DFT results

1. C₄N₄Te (P2₁2₁2₁): r²SCAN+rVV10 average volume of carbon atoms by Bader partitioning 8.8 Å3, average volume of nitrogen atoms by Bader partitioning 19.1 Å3, average volume of tellurium atoms by Bader partitioning 29.3 Å3
2. CaLaNiRh (Amm2): r2SCAN meta-GGA average volume of calcium atoms by Bader partitioning 14.7 Å3, average volume of lanthanum atoms by Bader partitioning 24.3 Å3, average volume of nickel atoms by Bader partitioning 24.0 Å3, average volume of rhodium atoms by Bader partitioning 27.7 Å3
3. La₂Pd₄ZnAl₃ (P4̄m2): r2SCAN meta-GGA average volume of lanthanum atoms by Bader partitioning 22.2 Å3, average volume of palladium atoms by Bader partitioning 26.7 Å3, average volume of zinc atoms by Bader partitioning 15.4 Å3, average volume of aluminum atoms by Bader partitioning 10.0 Å3
4. Cs3ScPo3 (C2/m): r²SCAN+rVV10 average volume of cesium atoms by Bader partitioning 43.8 Å3, average volume of scandium atoms by Bader partitioning 14.2 Å3, average volume of polonium atoms by Bader partitioning 67.5 Å3
5. NbV₂Ga (P4/mmm): r2SCAN meta-GGA average volume of niobium atoms by Bader partitioning 17.5 Å3, average volume of vanadium atoms by Bader partitioning 12.6 Å3, average volume of gallium atoms by Bader partitioning 17.9 Å3
6. TiNbAl (Pnma): r2SCAN meta-GGA average volume of titanium atoms by Bader partitioning 12.3 Å3, average volume of niobium atoms by Bader partitioning 20.9 Å3, average volume of aluminum atoms by Bader partitioning 17.5 Å3
7. Gd₄OsCl₄ (C2/c): r²SCAN+rVV10 average volume of gadolinium atoms by Bader partitioning 19.4 Å3, average volume of osmium atoms by Bader partitioning 33.4 Å3, average volume of chlorine atoms by Bader partitioning 29.9 Å3
8. alarsite (aluminum orthoarsenate): r2SCAN meta-GGA average volume of aluminum atoms by Bader partitioning 3.6 Å3, average volume of arsenic atoms by Bader partitioning 7.3 Å3, average volume of oxygen atoms by Bader partitioning 17.9 Å3
9. Rh₂ZnGa₂ (P4/mbm): r2SCAN meta-GGA average volume of rhodium atoms by Bader partitioning 17.5 Å3, average volume of zinc atoms by Bader partitioning 13.7 Å3, average volume of gallium atoms by Bader partitioning 12.1 Å3
10. CaAlC (R-3m): r²SCAN+rVV10 average volume of calcium atoms by Bader partitioning 16.6 Å3, average volume of aluminum atoms by Bader partitioning 4.9 Å3, average volume of carbon atoms by Bader partitioning 22.2 Å3
11. CsTl₂ZrBr₈ (P2/m): r²SCAN+rVV10 average volume of cesium atoms by Bader partitioning 39.1 Å3, average volume of thallium atoms by Bader partitioning 29.4 Å3, average volume of zirconium atoms by Bader partitioning 12.6 Å3, average volume of bromine atoms by Bader partitioning 35.6 Å3
12. LaPd₂Cu₃ (P6/mmm): r2SCAN meta-GGA average volume of lanthanum atoms by Bader partitioning 20.8 Å3, average volume of palladium atoms by Bader partitioning 17.8 Å3, average volume of copper atoms by Bader partitioning 14.5 Å3